Calculated properties

1. tetragonal PPt5Zn [P4/mmm], neutral antisite Zn on the P sublattice (Zn_P), cell size N_atoms = 28: DFT (PBE) average displacement of first-nearest-neighbor atoms away from the defect site 0.068 Å, maximum change in position of a host atom 0.071 Å
2. monoclinic Al2As2In3P3 [Cm], neutral antisite P on the In sublattice (P_In) (site 2 of 3), cell size N_atoms = 30: r2SCAN meta-GGA average displacement of first-nearest-neighbor atoms away from the defect site -0.088 Å, maximum change in position of a host atom 0.139 Å
3. orthorhombic O9Pb3SnTi2 [Cmm2], neutral Pb vacancy defect (Vac_Pb) (site 1 of 2), cell size N_atoms = 30: DFT (PBE) average displacement of first-nearest-neighbor atoms away from the defect site 0.216 Å, maximum change in position of a host atom 0.592 Å
4. hexagonal silver oxide, neutral O vacancy defect (Vac_O), cell size N_atoms = 27: DFT (PBE) average displacement of first-nearest-neighbor atoms away from the defect site -0.127 Å, maximum change in position of a host atom 0.129 Å
5. cubic ordered AlAs0.25P0.75 [P-43m], neutral antisite As on the Al sublattice (As_Al), cell size N_atoms = 32: DFT (PBE) average displacement of first-nearest-neighbor atoms away from the defect site 0.137 Å, maximum change in position of a host atom 0.159 Å
6. InGaO3 [R3c], neutral In vacancy, 40-atom cell: DFT (PBEsol) average displacement of first-nearest-neighbor atoms away from the defect site 0.140 Å, maximum change in position of a host atom 0.262 Å
7. FeNiSb2S2 [Pm], neutral Fe vacancy, 24-atom cell: DFT (PBE) (remark: doubtful) average displacement of first-nearest-neighbor atoms away from the defect site 0.039 Å, maximum change in position of a host atom 0.175 Å
8. HfTi3N4 [P4/mmm], neutral Ti vacancy (site 1 of 2), 32-atom cell: DFT (PBEsol) average displacement of first-nearest-neighbor atoms away from the defect site 0.072 Å, maximum change in position of a host atom 0.119 Å
9. trigonal CdMg2Te4Zn [P3m1], neutral antisite Zn on the Cd sublattice (Zn_Cd), cell size N_atoms = 32: DFT (PBE) average displacement of first-nearest-neighbor atoms away from the defect site -0.136 Å, maximum change in position of a host atom 0.140 Å
10. hexagonal cesium magnesium chloride [P6_3/mmc], neutral Mg vacancy defect (Vac_Mg), cell size N_atoms = 30: DFT (PBE) average displacement of first-nearest-neighbor atoms away from the defect site 0.156 Å, maximum change in position of a host atom 0.160 Å
11. monoclinic As3Ga2In [Cm], neutral As vacancy defect (Vac_As) (next to 2 Ga and 2 In), cell size N_atoms = 30: DFT (PBE) average displacement of first-nearest-neighbor atoms away from the defect site -0.243 Å, maximum change in position of a host atom 0.562 Å
12. GeSi2N4 [I-42d], neutral Si vacancy, 28-atom cell: DFT (PBE) average displacement of first-nearest-neighbor atoms away from the defect site 0.111 Å, maximum change in position of a host atom 0.159 Å
13. monoclinic Ge4Si3 [Cm], neutral Si vacancy defect (Vac_Si) (site 5 of 6), cell size N_atoms = 42: DFT (PBEsol) average displacement of first-nearest-neighbor atoms away from the defect site -0.460 Å, maximum change in position of a host atom 0.951 Å
14. monoclinic HfSi4TiZr2 [Pm], neutral antisite Ti on the Zr sublattice (Ti_Zr) (site 2 of 2), cell size N_atoms = 32: r2SCAN meta-GGA average displacement of first-nearest-neighbor atoms away from the defect site -0.049 Å, maximum change in position of a host atom 0.068 Å
15. orthorhombic AsIn4P2Sb [Amm2], neutral In vacancy defect (Vac_In) (next to 2 As and 2 P), cell size N_atoms = 32: r2SCAN meta-GGA average displacement of first-nearest-neighbor atoms away from the defect site -0.199 Å, maximum change in position of a host atom 0.285 Å
16. trigonal Al6IrPt3 [P3m1], neutral Pt vacancy defect (Vac_Pt) (site 2 of 3), cell size N_atoms = 30: DFT (PBEsol) average displacement of first-nearest-neighbor atoms away from the defect site 0.007 Å, maximum change in position of a host atom 0.128 Å